Computed values

| formula | symmetry | system | functional | remark | result |
|---|---|---|---|---|---|
| a shorted capacitor of wurtzite Al0.67Sc0.33N (0001) between Mo(110) electrodes | - | 8 cation planes thick, ordered alloy with zigzag chains of the rarer cation, bcc Mo strained to fit the film, abrupt single-domain model, with 1/3 H added for each outermost cation at its top interface, polarized toward the top interface | PBEsol on r2SCAN+rVV10 geometries | not checked against measurements; includes any change in the interface's reconstruction | hydrogenation energy of the interface relative to the stoichiometric one, referenced to H2 at 0 K, uncorrected -0.66 eV per H added |
| ferroelectric LiTaO3 | R3c | Sr on Ta's site, in the growth that favours it most, with chemical potentials relative to the elements of -6.01 eV for Sr and -8.51 eV for Ta | r2SCAN with HSE06 band edges | not converged with the cell's size; not checked against measurements | defect formation energy ΔH_D,q (q = -3, E_F = E_V) 11.57 eV; formation energy for E_F in the middle of the band gap 3.42 eV |
| V_Ga near the interface of HfO2 with the (0001) face of GaN | - | 3.5 Å deep in GaN from interface 1, the Ga-polar (0001) face of GaN in contact with HfO2, 4-fold N coordinated | TASK | one site in one model; shallow levels aren't counted; the defect moves or rebonds away from this site; includes a wider rearrangement of the stack | thermodynamically stable charge state for E_F at the GaN valence band maximum 3 e; stable charge state at the CBM of GaN -3 e |
| H2 adsorbed on H-terminated Si(110), with one H on each top Si atom | - | molecular adsorbate, areal density 0.80 nm⁻² | ωB97M-V//r2SCAN+rVV10 | not checked against measurements | ΔE_ads (negative means binding) -0.05 eV |
| gas-phase reaction Mo(CO)5(CNMe) → Mo(CO)5 + CNMe | - | CNMe: methyl isocyanide | a collision-limit estimate on PBE0-D3(BJ) | not checked against measurements | common logarithm of an upper bound on the high-pressure-limit rate constant in s⁻¹ at 200 °C -2.9; common logarithm of an upper bound on the high-pressure-limit rate constant in s⁻¹ at 300 °C 0.7; common logarithm of an upper bound on the high-pressure-limit rate constant in s⁻¹ at 400 °C 3.3 |
| a bilayer of PtSSe (S-Pt-Se from the bottom) on ZrS2 in AbC BcA stacking | - | sites lettered from the bottom, anions in capitals, strained to a common lattice | HSE06-D3(BJ) on r2SCAN+rVV10 geometries | not checked against measurements; sensitive to the layer spacing, which this method didn't relax | ΔE relative to AbC AbC stacking 44.58 meV per unit cell |
| oxidative attack of peracetic acid on the Ge–Sn bond of GeH2(OH)–SnH3 (a cluster mimicking GeSn) in aqueous medium | - | oxidation in a single elementary step, 1 molar etchant, 3 more waters included explicitly | r2SCAN-D4/SMD//B3LYP-D4 | this method missed its lab check; the change with temperature is unreliable; another saddle is lower in this method | log10 k (Eyring, per bond, k in s⁻¹, 80 °C, 1 M etchant) -1.3 |
| N in-diffusion at Si-terminated NiSi2(111) | - | initial state: most stable surface site, final state: most stable subsurface site down to 2.58 Å, moving atom: the most weakly adsorbed of 3 N per cell (5.9 nm⁻²), others remain adsorbed | BEEF-vdW + harmonic transition-state theory on rescaled rev-vdW-DF2 geometries and vibrations | not checked against measurements; the layer reconstructs the surface, and other reconstructions may be lower; a whole plane shifted sideways, so it may depend on the slab's size; the saddle leads to a state with a displaced host atom | base-10 logarithm of the rate constant in s⁻¹ at 200 °C -1.2; base-10 logarithm of the rate constant in s⁻¹ at 300 °C 1.3; base-10 logarithm of the rate constant in s⁻¹ at 400 °C 3.0 |
| hydroxylated α-cristobalite SiO2(101) (single silanols, 4.9 OH/nm²) | - | W atom (bonded to 2 O and 2 Cl, and to O of the surface) of intact adsorbed WO2Cl2, adsorbed at an areal density of 0.61/nm² | r2SCAN ΔSCF on r2SCAN+rVV10 geometries | its lab check passed, but had no case like this; its calibration, in a metal, may not carry over; less sure for a transition metal in a compound | W 4f7/2 binding energy (referenced to the vacuum level of the adsorbate-free surface, calibrated to one measured line) 41.65 eV |
| one Al atom on suspended graphene with a H-saturated double vacancy, each of its 4 edge atoms bearing one H | - | at the highest point of the minimum-energy path through the sheet | r2SCAN+rVV10 | - | minimum Al–H distance 1.82 Å |
| perovskite-type SrTiO3 in which neodymium replaces 4 of the strontium atoms and aluminum replaces 4 of the titanium atoms in 8 formula units | - | stress-free SQS, single configuration, sp. gr. Cc, pseudocubic c ≥ b ≥ a | PBEsol on r2SCAN+rVV10 geometries | not checked against measurements | average BEC of Ti along a 5.92 e; average Born effective charge of Ti along the b axis 6.16 e; average dynamical effective charge of titanium in the c direction 6.16 e; average BEC of Al along a 3.39 e; average Born effective charge of Al along the b axis 3.39 e; average dynamical effective charge of aluminum in the c direction 3.39 e |
| threefold-coordinated Si with a dangling bond and three Si neighbours near the interface of SiO2 with Si0.75Ge0.25(001) pseudomorphically strained to Si | - | 0.8 Å into the Si0.75Ge0.25 from interface 2, total charge +1, reaction: Si-H → bare Si + H on a nearby anion | HISS | one path at one site in one model; the same calculation in HSE06 missed its lab check | FS energy w.r.t. neutral passivated site + h⁺ at E_VBM(Si0.75Ge0.25) 2.13 eV |